* Cd3Ga3Sb3SeS2 (Cm): hybrid DFT (HSE06) crystal density 5.246 g/cc, average nearest-neighbor distance 2.500 Å, lattice parameter a 7.430 Å, unit cell dimension b 12.87 Å, unit cell dimension c 7.409 Å, lattice parameter β (conventional cell) 109.5 deg
* Nb2AsP (R3m): DFT (PBEsol) crystal density 7.283 g/cc, average nearest-neighbor distance 2.509 Å, lattice parameter a 3.509 Å, unit cell dimension c 18.71 Å, mean distance d_avg of the 6 nearest atoms from the Nb site 2.560 Å
* SrAs2Se3S (P1): DFT (r2SCAN) crystal density 4.148 g/cc, average nearest-neighbor distance 2.417 Å, lattice parameter a 5.776 Å, unit cell dimension b 6.132 Å, unit cell dimension c 6.268 Å, average nearest-neighbor distance for sulfur atoms 2.195 Å
* MnCd₃Te₄ (P4̄3m, cubic): hybrid DFT (HSE06) (remark: not the ground state) crystal density 5.410 g/cc, average nearest-neighbor distance 2.797 Å, lattice parameter a 6.519 Å, mean interatomic distance between cadmium and its 4 nearest neighbouring atoms 2.840 Å, mean interatomic distance between manganese and its 4 nearest neighbouring atoms 2.771 Å